Relaxed structures from a DFT study of the ligand transfer F* + Al(CH3)3 → CH3* + AlF(CH3)2, which hands CH3 to a top Al atom (originally bonded to 2 O and 2 F) on amorphous Al2O3 with 7.2 F per nm²

They can include metastable forms and reference structures, such as a clean host or a free molecule. Learned potentials proposed many of the starting structures, and made any amorphous part.

A slab (Al37C3F8H15O53), relaxed in r2SCAN+rVV10 with the first 52 atoms held:
116
Lattice="10.3634 0 0 -0.0736 10.699 0 0 0 27.5" pbc="T T F"
H 0.559 4.656 6
H 9.607 0.713 6.199
H 5.632 10.403 6.731
O 0.467 5.129 6.829
O 9.748 10.666 6.761
H 9.216 6.821 7.071
O 5.081 10.394 7.52
H 5.85 3.325 7.611
H 1.074 0.032 7.696
O 8.667 6.339 7.703
O 9.895 2.857 7.856
O 7.309 9.059 7.923
O 7.394 1.112 8.008
O 5.21 2.731 8.013
O 2.407 3.369 8.13
Al 9.449 4.684 8.081
Al 1.776 5.05 8.104
O 2.843 6.349 8.106
Al 8.641 10.293 8.097
O 1.708 0.529 8.281
Al 1.059 2.227 8.485
Al 5.694 1.061 8.626
O 7.882 4.029 8.639
O 9.609 8.793 8.656
Al 8.473 2.212 8.85
Al 5.698 9.097 8.78
Al 8.071 7.672 8.858
O 3.776 9.044 9.201
Al 3.864 3.176 9.336
O 0.419 4.942 9.326
O 9.387 0.712 9.424
Al 3.141 7.388 9.432
O 4.031 1.361 9.509
O 6.329 7.542 9.528
Al 2.936 10.63 9.5
O 5.972 10.427 9.972
Al 6.879 4.149 10.114
O 0.801 2.328 10.245
O 5.134 4.168 10.174
Al 10.305 8.272 10.16
O 1.593 7.613 10.329
O 9.011 7.104 10.36
O 7.605 2.534 10.503
O 2.728 4.054 10.619
Al 0.226 0.58 10.739
O 4.096 6.629 10.674
Al 0.954 4.024 10.781
O 1.936 10.629 10.955
O 7.274 5.504 11.122
Al 5.875 6.843 11.183
O 9.971 9.604 11.252
Al 4.009 4.947 11.604
Al 5.935 10.075 11.621
Al 8.886 5.885 11.671
O 10.005 4.467 11.901
Al 8.094 1.844 12.077
Al 1.978 7.332 12.057
O 9.814 1.307 12.237
O 6.369 8.417 12.184
O 2.334 5.702 12.395
O 6.949 0.562 12.527
O 5.281 5.853 12.548
O 4.44 10.535 12.47
O 0.294 7.484 12.669
Al 2.612 10.46 12.709
Al 10.037 9.169 12.928
O 2.806 8.52 13.128
O 7.937 3.134 13.253
O 3.804 4.073 13.418
O 2.389 1.486 13.493
O 8.593 5.867 13.471
O 0.95 10.206 13.503
Al 0.518 1.215 13.737
Al 9.549 4.152 13.757
Al 5.545 0.395 13.863
Al 7.013 8.419 13.902
O 8.784 8.469 13.926
Al 2.289 5.037 14.059
Al 5.024 5.71 14.24
O 5.344 2.077 14.252
Al 9.972 6.875 14.298
Al 3.546 2.569 14.387
O 0.538 5.32 14.354
O 10.305 2.652 14.569
F 9.392 0.258 14.713
Al 6.83 3.007 14.662
O 6.364 7.009 14.725
O 6.588 9.965 14.723
O 3.407 6.298 14.816
Al 2.741 7.921 14.813
F 4.044 10.529 14.895
O 6.13 4.59 15.061
Al 7.586 5.71 15.063
F 2.359 3.706 15.244
F 1.005 7.774 15.168
O 8.559 4.251 15.439
Al 7.946 0.042 15.739
O 7.687 1.825 15.751
F 8.899 6.734 15.791
Al 9.236 2.749 16.011
F 3.587 1.868 16.057
H 0.918 10.289 16.051
F 3.33 8.686 16.185
Al 3.478 0.112 16.617
C 1.482 10.69 16.896
H 9.069 9.013 17.15
H 1.119 0.954 17.169
C 8.36 9.82 17.357
F 9.871 2.539 17.508
H 5.782 0.604 17.674
H 1.269 10.006 17.725
C 4.901 0.007 17.933
H 7.503 9.386 17.872
H 5.164 9.687 18.13
H 8.853 10.502 18.055
H 4.547 0.412 18.888

A slab (Al37C3F8H15O53), relaxed in r2SCAN+rVV10 with the first 52 atoms held:
116
Lattice="10.3634 0 0 -0.0736 10.699 0 0 0 27.5" pbc="T T F"
H 0.559 4.656 6
H 9.607 0.713 6.199
H 5.632 10.403 6.731
O 0.467 5.129 6.829
O 9.748 10.666 6.761
H 9.216 6.821 7.071
O 5.081 10.394 7.52
H 5.85 3.325 7.611
H 1.074 0.032 7.696
O 8.667 6.339 7.703
O 9.895 2.857 7.856
O 7.309 9.059 7.923
O 7.394 1.112 8.008
O 5.21 2.731 8.013
O 2.407 3.369 8.13
Al 9.449 4.684 8.081
Al 1.776 5.05 8.104
O 2.843 6.349 8.106
Al 8.641 10.293 8.097
O 1.708 0.529 8.281
Al 1.059 2.227 8.485
Al 5.694 1.061 8.626
O 7.882 4.029 8.639
O 9.609 8.793 8.656
Al 8.473 2.212 8.85
Al 5.698 9.097 8.78
Al 8.071 7.672 8.858
O 3.776 9.044 9.201
Al 3.864 3.176 9.336
O 0.419 4.942 9.326
O 9.387 0.712 9.424
Al 3.141 7.388 9.432
O 4.031 1.361 9.509
O 6.329 7.542 9.528
Al 2.936 10.63 9.5
O 5.972 10.427 9.972
Al 6.879 4.149 10.114
O 0.801 2.328 10.245
O 5.134 4.168 10.174
Al 10.305 8.272 10.16
O 1.593 7.613 10.329
O 9.011 7.104 10.36
O 7.605 2.534 10.503
O 2.728 4.054 10.619
Al 0.226 0.58 10.739
O 4.096 6.629 10.674
Al 0.954 4.024 10.781
O 1.936 10.629 10.955
O 7.274 5.504 11.122
Al 5.875 6.843 11.183
O 9.971 9.604 11.252
Al 4.009 4.947 11.604
Al 5.928 10.08 11.641
Al 8.886 5.907 11.68
O 10.04 4.531 11.897
Al 1.97 7.341 12.043
Al 8.099 1.832 12.075
O 9.795 1.255 12.243
O 6.385 8.44 12.234
O 2.358 5.746 12.412
O 4.442 10.545 12.537
O 6.971 0.538 12.553
O 5.287 5.875 12.584
O 0.301 7.513 12.694
Al 2.597 10.439 12.678
Al 10.046 9.198 12.933
O 2.825 8.534 13.047
O 2.349 1.497 13.247
O 8.044 3.147 13.232
O 3.691 3.966 13.181
O 8.691 5.903 13.511
O 0.958 10.204 13.537
Al 0.58 1.246 13.678
Al 9.67 4.227 13.733
Al 5.53 0.527 13.867
O 5.458 2.281 13.999
Al 2.412 4.975 14.036
Al 7.059 8.576 13.97
O 8.819 8.594 13.998
Al 3.626 2.45 14.07
Al 5.198 5.938 14.296
Al 10.105 6.9 14.337
O 0.156 2.805 14.386
O 0.678 5.348 14.405
Al 6.884 3.132 14.594
Al 2.848 7.938 14.728
O 3.509 6.284 14.804
O 6.526 7.102 14.785
O 6.417 10.041 14.844
F 4.017 0.751 14.941
F 9.779 0.713 15.067
O 6.212 4.702 15.061
Al 7.731 5.714 15.1
F 1.134 7.804 15.188
F 2.74 3.474 15.275
O 8.642 4.142 15.412
Al 9.264 2.418 15.631
O 7.538 1.846 15.699
F 9.044 6.71 15.836
F 3.667 8.911 15.767
Al 6.966 0.271 16.333
H 1.333 10.314 16.586
F 8.401 10.372 17.069
F 9.824 2.045 17.258
H 4.882 1.12 17.511
C 1.044 10.186 17.633
C 5.612 0.328 17.705
H 4.971 10.093 17.737
H 0.969 9.108 17.807
Al 9.829 0.389 18.073
H 1.882 10.541 18.239
H 6.033 0.507 18.698
C 9.067 0.704 19.826
H 8.253 1.435 19.804
H 8.584 10.487 20.262
H 9.815 1.08 20.53

A slab (Al36CF7H9O53), relaxed in r2SCAN+rVV10 with the first 52 atoms held:
106
Lattice="10.3634 0 0 -0.0736 10.699 0 0 0 27.5" pbc="T T F"
H 0.559 4.656 6
H 9.607 0.713 6.199
H 5.632 10.403 6.731
O 0.467 5.129 6.829
O 9.748 10.666 6.761
H 9.216 6.821 7.071
O 5.081 10.394 7.52
H 5.85 3.325 7.611
H 1.074 0.032 7.696
O 8.667 6.339 7.703
O 9.895 2.857 7.856
O 7.309 9.059 7.923
O 7.394 1.112 8.008
O 5.21 2.731 8.013
O 2.407 3.369 8.13
Al 9.449 4.684 8.081
Al 1.776 5.05 8.104
O 2.843 6.349 8.106
Al 8.641 10.293 8.097
O 1.708 0.529 8.281
Al 1.059 2.227 8.485
Al 5.694 1.061 8.626
O 7.882 4.029 8.639
O 9.609 8.793 8.656
Al 8.473 2.212 8.85
Al 5.698 9.097 8.78
Al 8.071 7.672 8.858
O 3.776 9.044 9.201
Al 3.864 3.176 9.336
O 0.419 4.942 9.326
O 9.387 0.712 9.424
Al 3.141 7.388 9.432
O 4.031 1.361 9.509
O 6.329 7.542 9.528
Al 2.936 10.63 9.5
O 5.972 10.427 9.972
Al 6.879 4.149 10.114
O 0.801 2.328 10.245
O 5.134 4.168 10.174
Al 10.305 8.272 10.16
O 1.593 7.613 10.329
O 9.011 7.104 10.36
O 7.605 2.534 10.503
O 2.728 4.054 10.619
Al 0.226 0.58 10.739
O 4.096 6.629 10.674
Al 0.954 4.024 10.781
O 1.936 10.629 10.955
O 7.274 5.504 11.122
Al 5.875 6.843 11.183
O 9.971 9.604 11.252
Al 4.009 4.947 11.604
Al 8.891 5.89 11.677
Al 5.908 10.122 11.65
O 10.034 4.494 11.903
Al 1.992 7.337 12.038
Al 8.093 1.859 12.082
O 9.793 1.279 12.243
O 6.34 8.453 12.199
O 2.37 5.738 12.418
O 6.953 0.586 12.541
O 5.286 5.87 12.578
O 4.434 10.579 12.576
O 0.323 7.495 12.696
Al 2.586 10.455 12.691
Al 10.047 9.174 12.931
O 2.83 8.538 13.045
O 8.028 3.184 13.237
O 3.716 3.942 13.182
O 2.301 1.517 13.272
O 8.698 5.896 13.496
O 0.946 10.198 13.551
Al 0.528 1.22 13.698
Al 9.628 4.154 13.747
Al 5.527 0.52 13.941
Al 7.032 8.543 13.898
O 8.779 8.568 13.929
Al 2.424 4.945 14.032
O 5.471 2.267 14.113
Al 3.623 2.433 14.095
Al 5.187 5.901 14.29
Al 10.136 6.829 14.315
O 0.673 5.25 14.381
O 0.006 2.661 14.546
Al 6.919 3.123 14.642
Al 2.865 7.918 14.721
O 3.506 6.258 14.798
O 6.489 7.108 14.753
O 6.538 10.056 14.769
F 9.468 0.307 14.935
F 3.98 0.724 14.954
O 6.23 4.704 15.063
Al 7.715 5.78 15.082
F 1.152 7.742 15.171
F 2.711 3.471 15.261
O 8.644 4.275 15.448
O 7.691 1.898 15.743
Al 7.918 0.114 15.792
F 9.059 6.771 15.794
F 3.69 8.892 15.75
Al 9.295 2.729 15.981
H 8.539 8.923 17.336
F 9.983 2.376 17.427
C 8.104 9.917 17.475
H 7.164 9.785 18.015
H 8.783 10.479 18.121
